Calculated properties

| Formula | Space group | System | Method | Result | experiment |
|---|---|---|---|---|---|
| ordered Hg₀.₂₅Zn₀.₇₅Se₀.₂₅Te₀.₇₅ | R3m | fixed HgZn₃STe₃ cell | HSE06 | computed lowest direct band-gap energy E_dir 0.762 eV | - |
| cesium sodium lanthanum chloride (CsNa₂LaCl₆) | R3 | - | PBEsol | elastic constant C33 20.27 GPa; elastic constant C44 6.52 GPa; Voigt-Reuss-Hill Poisson ratio ν_VRH 0.329; longitudinal acoustic velocity (polycrystalline average) 2.767 km/s; shear sound speed (polycrystalline) 1.398 km/s; Debye temperature from elastic wave velocities 149.7 K | - |
| A15 Cr₃Si | - | -1.2% equibiaxial strain in (110) | r²SCAN | volumetric mass density 6.911 g/cm3; average nearest-neighbor distance 2.290 Å; minimum first-shell distance around Si 2.480 Å; distance from Si to its farthest first-shell neighbor 2.517 Å; lattice strain perpendicular to the (110) planes 0.793 % | unstrained Cr3Si (cubic, Pm-3n): density 6.4 g/cm³ (298 K) |
| hR24-WB3 | R-3m | - | vdW-DF3-opt2 | formation energy -0.29 eV/atom | - |
| intermetallic Y₃Mg₂In | P4/mmm | - | PBEsol | formation energy -0.27 eV/atom | - |
| MoSi₂C₃ | I4̄m2 | - | LDA | formation energy 0.22 eV/atom | - |
| Ca₃SbCl₃ | Pm3̄m | - | r²SCAN | average high-frequency dielectric constant 4.119; n_∞ (orientational average) 2.030; birefringence Δn (n_e − n_o) 0.000 | - |
| Au₆BSn₂ | Fm3̄m | - | r²SCAN | near-Fermi-level density of states (DOS, window half-width ≈ 0.2 eV) 0.296 states/eV per atom | - |